Task: estimate the r2SCAN+rVV10 result for the (0001) surface of γ-InSe (R3m).
Answer: surface energy 0.13 J/m²